Calculations on a Fe_Si center in β-Si₃N₄ (net spin 5 μB at charge -1 and 4 μB at charge -2) with r2SCAN (remark: such energies were too low in their lab check) yield a vertical emission energy if radiative (electron capture at charge -1) of 1.11 eV, a vertical photoionization energy (electron release from charge -2) of 2.21 eV, a vertical emission energy if radiative (hole capture at charge -2) of 2.77 eV and a vertical photoionization energy (hole release from charge -1) of 3.88 eV.
With LDA, we obtain for polar orthorhombic (Pca21) HfO2 with Sm on 18.8% of the cation sites and compensating vacancies on 4.69% of the O sites (stress-free, one quasi-random Hf26Sm6O61 cell, single domain, axis 1 the long one and 3 along the polarization as counted from fluorite) (remark: not checked against measurements; the polar phase is strongly distorted) an elastic constant C11 of 369 GPa, an elastic constant C22 of 399 GPa, an elastic constant C33 of 389 GPa, an elastic constant C23 of 147 GPa, an elastic constant C13 of 135 GPa and an elastic constant C12 of 145 GPa.
Calculations on Ta₃AlC₂ (space group P6₃/mmc, #194) (r2SCAN structure) with r2SCAN + spin-orbit coupling + Boltzmann transport with a constant relaxation time (remark: the same calculation in r2SCAN missed its lab check on Hall coefficients for a constant mean free path) yield an ordinary weak-field Hall coefficient at 295 K (negative if electron-like) (field along a) of 27.4 ×10⁻¹⁰ m³/C, an ordinary weak-field Hall coefficient at 295 K (negative if electron-like) (field along c) of -126 ×10⁻¹⁰ m³/C and an ordinary weak-field Hall coefficient at 295 K (negative if electron-like) (averaged over directions) of -23.8 ×10⁻¹⁰ m³/C.
Calculations on the Mg–Ar pair (neutral atoms, isolated) (lowest electronic state found, relative to the separate atoms) with scalar-relativistic Hartree-Fock (remark: not checked against measurements) yield an interaction energy (1.5 Å apart) of 11.77 eV, an interaction energy (1.6 Å apart) of 8.290 eV, an interaction energy (1.8 Å apart) of 4.350 eV, an interaction energy (2 Å apart) of 2.515 eV, an interaction energy (2.2 Å apart) of 1.596 eV and an interaction energy (2.4 Å apart) of 1.078 eV.
Calculations on the Br–In pair (neutral atoms, isolated) (lowest electronic state found, positive if the In end is positive) with scalar-relativistic r2SCAN yield a dipole moment (0.3 Å apart) of 0.41 D, a dipole moment (0.35 Å apart) of -1.64 D, a dipole moment (0.4 Å apart) of 3.00 D, a dipole moment (0.45 Å apart) of -2.78 D, a dipole moment (0.5 Å apart) of -3.06 D and a dipole moment (0.6 Å apart) of -0.65 D.
With HSE06-D3(BJ)//r2SCAN+rVV10, we obtain for the reaction O-H* + HfCp2Cl2 → O-Hf(C5H5)2Cl* + HCl (HfCp2Cl2 = dichlorobis(cyclopentadienyl)hafnium) at a full inhibitor layer of butanethiol (bound by BuSH + OH* → C4H9S* + H2O; 3.3 per nm²), less one molecule per cell, on a-HfO₂ (6.7 OH/nm²) (1.19 nm² cell) (remark: not checked against measurements; one patch of a glass that a learned potential made) a reaction energy (from the separated reactants to the separated products) of -0.28 eV.
With r2SCAN + spin-orbit coupling + Boltzmann transport with a constant mean free path, we obtain for LuNi4P2 (space group P42/mnm) (r2SCAN structure) (remark: the same calculation in r2SCAN missed its lab check) an apparent carrier density from the size of the mean Hall coefficient at 295 K of 2.21 ×10²² cm⁻³ and a Hall mobility at 295 K per nm of mean free path of 1.62 cm²/(V s).
Calculations on the Sc-for-Al and O-for-N co-substitution pair at the (112̄0) 180° domain wall of wurtzite-structure AlN (the armchair inversion boundary, charge +1, defect at (0.333, 0.667, 0) and (0.333, 0.667, -0.5) of the non-polar parent's cell, one defect per 107 Å² of wall) with HSE06 on r2SCAN+rVV10 geometries (remark: not checked against measurements; uncorrected for its images' field, which can attract the wall) yield a binding energy to the wall (positive if they attract) of 0.084 eV and a size of its energy difference between the two domains of 0.292 eV.